r2SCAN meta-GGA gives hexagonal Sc6Si (P6_3/mmc) an enthalpy of formation of -0.19 eV atom⁻¹.
r2SCAN meta-GGA predicts that rhombohedral CaNdNi6 (R3m) has an enthalpy of formation of -0.20 eV atom⁻¹.
r2SCAN meta-GGA predicts that monoclinic La2YRhO6 (P2_1/c) has an enthalpy of formation of -3.05 eV atom⁻¹.
r²SCAN+rVV10 gives cubic TaAu3 (Pm-3m) an enthalpy of formation of 0.29 eV atom⁻¹.
r2SCAN meta-GGA predicts that orthorhombic GaNb3N6 (F222) has an enthalpy of formation of -0.68 eV atom⁻¹.
r2SCAN meta-GGA predicts that tetragonal Ti2FeRu5B2 (P4/mbm) has an enthalpy of formation of -0.54 eV atom⁻¹.
r²SCAN+rVV10 gives orthorhombic CdInBiTe (Cmmm) an enthalpy of formation of -0.16 eV atom⁻¹.
r²SCAN+rVV10 gives monoclinic Zr2Te3F2 (C2/m) an enthalpy of formation of -2.04 eV atom⁻¹.
r2SCAN meta-GGA predicts that TaNbSi2N6 (Pbcn) has an enthalpy of formation of -1.13 eV atom⁻¹.
r²SCAN+U gives monoclinic HfO2 (hafnia) (P2_1/m) an enthalpy of formation of -3.87 eV atom⁻¹. When HfO2 (monoclinic, P21/c) is measured, the formation enthalpy is -1144.7 kJ/mol, or -3.9547 eV/atom (298 K).
r2SCAN meta-GGA gives trigonal YGeO3 (P-31m) an enthalpy of formation of -2.66 eV atom⁻¹.
r²SCAN+U gives In2MoO5 (I-4) an enthalpy of formation of -1.91 eV atom⁻¹.
r2SCAN meta-GGA gives rhombohedral PdHfF6 (R-3) an enthalpy of formation of -3.04 eV atom⁻¹.
r²SCAN+U+rVV10 predicts that monoclinic Ti2O3(NO3)2 (C2/m) has an enthalpy of formation of -1.64 eV atom⁻¹.
r2SCAN meta-GGA gives orthorhombic Ag3RhHfO5 (Cmc2_1) an enthalpy of formation of -1.41 eV atom⁻¹.
DFT (PBEsol) predicts that hexagonal CoNi6Ga (P-6m2) has an enthalpy of formation of -0.14 eV atom⁻¹.
r²SCAN+U predicts that cubic Cu3Cd2Mn3Tc8O24 (Pm-3) has an enthalpy of formation of -1.59 eV atom⁻¹.
r²SCAN+rVV10 predicts that orthorhombic Fr5BiH2 (Ibam) has an enthalpy of formation of -0.33 eV atom⁻¹.
r²SCAN+U predicts that tetragonal GdCrO4 (gadolinium chromate(V)) (I4_1/amd) has an enthalpy of formation of -2.75 eV atom⁻¹.
r2SCAN meta-GGA gives tetragonal NiBe3O (P-4m2) an enthalpy of formation of -1.13 eV atom⁻¹.
HSE06 hybrid DFT gives monoclinic Ba2InV3O11 (P2_1/c) an enthalpy of formation of -2.62 eV atom⁻¹.
r2SCAN meta-GGA predicts that orthorhombic CoAl(B3O7)(OH) (Pna2_1) has an enthalpy of formation of -2.27 eV atom⁻¹.
r2SCAN meta-GGA predicts that Ba5GeN2 (P-62c) has an enthalpy of formation of -0.61 eV atom⁻¹.
r²SCAN+U+rVV10 gives triclinic NiPd2O5 (P-1) an enthalpy of formation of -0.71 eV atom⁻¹.